{"formula": "Sc in place of Al paired with Sc in place of Al at the 180° domain wall on (10-10) in wurtzite AlN", "case": "the zigzag inversion boundary IDB*, charge 0, defect at (0.333, 0.667, 0) and (-0.333, 0.333, -0.5) of the non-polar parent's cell, one defect per 93 Å² of wall", "xc": "r2SCAN+rVV10", "distance from Sc to its nearest bonded neighbor at the lowest-energy domain-wall site [Å]": 2.02, "Bader atomic charge of Sc in the minimum-energy configuration at the domain wall [e]": 1.88, "shortest bond length of Sc in the energetically favored domain [Å]": 2.03, "Bader charge on Sc in the energetically favoured domain [e]": 1.88}